{"compound": "amorphous HfO2 with 6.7 F per nm²", "system": "surface Hf atom (bonded to 3 O and 3 F; 2.7 Å below the adsorbate-free surface's top heavy atom) beside intact adsorbed N2H4, coverage 0.84 per nm²", "method": "HSE06 ΔSCF on r²SCAN+rVV10 geometries", "remark": "its lab check passed, but had no case like this; one small patch, and a learned potential made the glass; the surface is metastable, as it has a lower form; a bond of the surface opens; less sure for a transition metal in a compound", "XPS chemical shift of Hf 4f7/2 from the substrate component [eV]": 0.92}
{"compound": "HZO", "space_group": "Cmmm, no. 65", "system": "Re_Hf", "method": "DD-RSH-CAM", "remark": "spin-orbit coupling matters here, and is left out; less sure for a partly filled d or f shell; the carriers may be the host's own; a charge may not be stable", "(3-/2-) defect level above the top of the valence band [eV]": 6.21, "(3-/2-) defect level below the bottom of the conduction band [eV]": 0.31}